| Crystal | Symmetry | System | Theory | Electron affinity [eV] |
|---|---|---|---|---|
| BeSiSb₂(110) surface | No. 122 | film thickness 8.2 Å | LAK | 4.60 |
| YScInN3 | P4/nmm | (100) surface, 9.9 Å film | TASK | 2.14 |
| PdSe₆I₂ | No. 2 | atomically thin sheet, 2L | DFT-LDA | 4.68 |
| AuAlS₂(001) surface | No. 15 | film thickness 5.8 Å | HSE | 3.51 |
| Cs₂Se | - | thin film exposing the (010) face, ~10 Å thick, outermost Cs replaced by Tl | HSE | 2.01 |
| Cs₂MnCl₆(110) surface | No. 225 | film thickness 7.2 Å | HSE | 5.27 |
| K₂Ag₂GeS₄(001) surface | No. 70 | film thickness 10.4 Å | r²SCAN | 2.53 |
| LaScNiS₃(010) surface | No. 11 | film thickness 3.7 Å | HLE16 | 5.36 |